DFT results

| Compound | Symmetry | System | Theory | Result | measured |
|---|---|---|---|---|---|
| montroydite (HgO) | Pnma | - | MS1 | strong optical absorption onset E_onset at 10 μm⁻¹ 2.783 eV; optical reflectance for 589 nm light 23.13 %; refractive index at 589 nm 2.824; Im(ñ) at 589 nm 0.270; refractive index at 193 nm 1.895; Im(ñ) at 193 nm 1.054 | refractive index 2.37 (yellow) |
| LiNaK4B2P4 | No. 8 | at 1 GPa | HSE06 | strong optical absorption onset E_onset at 10 μm⁻¹ 3.002 eV; optical reflectance for 589 nm light 17.89 %; refractive index at 589 nm 2.466; Im(ñ) at 589 nm 0.000; refractive index at 193 nm 1.801; Im(ñ) at 193 nm 1.195 | - |
| silver lithium titanium sulfide Ag2Li2TiS4 | No. 121 | +2% uniaxial strain along [001] | PBE0 | strong optical absorption onset E_onset at 10 μm⁻¹ 4.020 eV; optical reflectance for 589 nm light 16.05 %; refractive index at 589 nm 2.337; Im(ñ) at 589 nm 0.000; refractive index at 193 nm 1.329; Im(ñ) at 193 nm 1.192 | - |
| zirconium palladium indium phosphide Zr2Pd2InP | No. 122 | +0.75% biaxial strain in the (100) plane | HSE06 | strong optical absorption onset E_onset at 10 μm⁻¹ 1.425 eV; optical reflectance for 589 nm light 49.53 %; refractive index at 589 nm 4.897; Im(ñ) at 589 nm 2.009; refractive index at 193 nm 1.880; Im(ñ) at 193 nm 2.367 | - |
| Cu2SiSe3 | No. 36 | - | PBEsol | strong optical absorption onset E_onset at 10 μm⁻¹ 1.518 eV; optical reflectance for 589 nm light 36.54 %; refractive index at 589 nm 3.785; Im(ñ) at 589 nm 0.981; refractive index at 193 nm 2.298; Im(ñ) at 193 nm 1.847 | - |
| lead zirconium oxide PbZrO3 | No. 167 | +3% shear strain between [1-100] and [0001] | HSE06 | strong optical absorption onset E_onset at 10 μm⁻¹ 4.558 eV; optical reflectance for 589 nm light 16.13 %; refractive index at 589 nm 2.343; Im(ñ) at 589 nm 0.000; refractive index at 193 nm 2.919; Im(ñ) at 193 nm 1.529 | unstrained PbZrO3 (Pbam): refractive index 2.18 (at 589 nm, middle principal value) |
| β-NiC2O4 | - | - | PBEsol | strong optical absorption onset E_onset at 10 μm⁻¹ 2.045 eV; optical reflectance for 589 nm light 17.55 %; refractive index at 589 nm 2.313; Im(ñ) at 589 nm 0.495; refractive index at 193 nm 1.418; Im(ñ) at 193 nm 0.614 | - |
| LaF3 | P63/mmc | +2% uniaxial strain along [0001], other dimensions held | PBEsol | strong optical absorption onset E_onset at 10 μm⁻¹ 6.482 eV; optical reflectance for 589 nm light 7.462 %; refractive index at 589 nm 1.752; Im(ñ) at 589 nm 0.000; refractive index at 193 nm 2.297; Im(ñ) at 193 nm 0.075 | unstrained LaF3 (P-3c1): refractive index 1.601 (single crystal, at 632.8 nm, 300 K) |
| vanadium indium oxide VInO3 | No. 194 | - | r2SCAN | strong optical absorption onset E_onset at 10 μm⁻¹ 2.641 eV; optical reflectance for 589 nm light 17.64 %; refractive index at 589 nm 2.448; Im(ñ) at 589 nm 0.014; refractive index at 193 nm 1.833; Im(ñ) at 193 nm 1.108 | - |
| P4Se2S3 | No. 15 | - | r²SCAN-L | strong optical absorption onset E_onset at 10 μm⁻¹ 1.586 eV; optical reflectance for 589 nm light 33.04 %; refractive index at 589 nm 3.410; refractive index at 193 nm 2.118; Im(ñ) at 193 nm 1.537 | - |
| Al2Sr4Ge2AsP | No. 6 | - | LDA | strong optical absorption onset E_onset at 10 μm⁻¹ 0.945 eV; optical reflectance for 589 nm light 46.34 %; refractive index at 589 nm 3.757; refractive index at 193 nm 1.072; Im(ñ) at 193 nm 1.827 | - |
| sodium oxide Na2O | No. 62 | - | HSE06 | strong optical absorption onset E_onset at 10 μm⁻¹ 4.101 eV; optical reflectance for 589 nm light 6.273 %; refractive index at 589 nm 1.668; Im(ñ) at 589 nm 0.000; refractive index at 193 nm 1.740; Im(ñ) at 193 nm 0.452 | - |
| cesium gallium selenide CsGaSe2 | No. 71 | at 8 GPa | TPSSh | strong optical absorption onset E_onset at 10 μm⁻¹ 3.801 eV; optical reflectance for 589 nm light 17.95 %; refractive index at 589 nm 2.470; Im(ñ) at 589 nm 0.000; refractive index at 193 nm 2.633; Im(ñ) at 193 nm 1.828 | - |
| PtZrHfS3Se3 | No. 8 | - | r²SCAN+D3(BJ) | strong optical absorption onset E_onset at 10 μm⁻¹ 1.542 eV; optical reflectance for 589 nm light 40.00 %; refractive index at 589 nm 4.008; refractive index at 193 nm 1.967; Im(ñ) at 193 nm 1.755 | - |
| SnGe2Br6 | No. 12 | - | rev-vdW-DF2 | strong optical absorption onset E_onset at 10 μm⁻¹ 2.969 eV; optical reflectance for 589 nm light 23.92 %; refractive index at 589 nm 2.914; Im(ñ) at 589 nm 0.033; refractive index at 193 nm 0.588; Im(ñ) at 193 nm 1.901 | - |
| lanthanum yttrium scandium oxide LaY5Sc2O12 | No. 1 | at 9 GPa | PBEsol | strong optical absorption onset E_onset at 10 μm⁻¹ 4.938 eV; optical reflectance for 589 nm light 13.57 %; refractive index at 589 nm 2.167; Im(ñ) at 589 nm 0.000; refractive index at 193 nm 2.642; Im(ñ) at 193 nm 1.103 | - |
| ordered W0.75Mo0.25O3 | No. 107 | +2.4% uniaxial strain along [100], other dimensions held | GW (G₀W₀@r²SCAN) | strong optical absorption onset E_onset at 10 μm⁻¹ 2.243 eV; optical reflectance for 589 nm light 25.61 %; refractive index at 589 nm 3.011; refractive index at 193 nm 1.282; Im(ñ) at 193 nm 1.109 | - |
| tin oxide SnO | No. 29 | +3% uniaxial strain along [100] | r²SCAN+rVV10 | strong optical absorption onset E_onset at 10 μm⁻¹ 2.964 eV; optical reflectance for 589 nm light 23.46 %; refractive index at 589 nm 2.877; Im(ñ) at 589 nm 0.066; refractive index at 193 nm 1.546; Im(ñ) at 193 nm 1.221 | unstrained SnO (P4/nmm): refractive index 2.78 (at 589 nm) |
| Al6NP4As | No. 156 | at 8 GPa | r2SCAN | strong optical absorption onset E_onset at 10 μm⁻¹ 3.861 eV; optical reflectance for 589 nm light 24.81 %; refractive index at 589 nm 2.984; Im(ñ) at 589 nm 0.056; refractive index at 193 nm 1.986; Im(ñ) at 193 nm 2.841 | - |
| Ta2O5 | Pnma | on the lattice of V2O5 | HSE06 | strong optical absorption onset E_onset at 10 μm⁻¹ 5.433 eV; optical reflectance for 589 nm light 12.40 %; refractive index at 589 nm 2.087; Im(ñ) at 589 nm 0.000; refractive index at 193 nm 2.737; Im(ñ) at 193 nm 0.980 | unstrained Ta2O5 (phase not stated): refractive index 2.24 (single crystal, at 514.5 nm) |
| C40 MoSi2 | - | - | Hartree-Fock | strong optical absorption onset E_onset at 10 μm⁻¹ 6.419 eV; optical reflectance for 589 nm light 28.90 %; refractive index at 589 nm 3.325; Im(ñ) at 589 nm 0.000; refractive index at 193 nm 4.883; Im(ñ) at 193 nm 0.150 | MoSi2 (C11b, I4/mmm): refractive index 4.734 (single crystal, at 590.4 nm, in the basal plane, ellipsometry) |
| HfTeF2 | Pmmn | - | PBEsol | strong optical absorption onset E_onset at 10 μm⁻¹ 1.963 eV; optical reflectance for 589 nm light 38.77 %; refractive index at 589 nm 4.178; Im(ñ) at 589 nm 0.695; refractive index at 193 nm 1.629; Im(ñ) at 193 nm 1.769 | - |
| Zn2Mg2SeTe3 | No. 115 | - | PBEsol0 | strong optical absorption onset E_onset at 10 μm⁻¹ 3.832 eV; optical reflectance for 589 nm light 17.72 %; refractive index at 589 nm 2.454; Im(ñ) at 589 nm 0.000; refractive index at 193 nm 2.385; Im(ñ) at 193 nm 2.438 | - |
| 8H-SiC | - | - | HSE06 | strong optical absorption onset E_onset at 10 μm⁻¹ 5.692 eV; optical reflectance for 589 nm light 18.43 %; refractive index at 589 nm 2.504; Im(ñ) at 589 nm 0.000; refractive index at 193 nm 3.580; Im(ñ) at 193 nm 0.490 | SiC (hexagonal (moissanite), P63mc): refractive index 2.65 (single crystal) |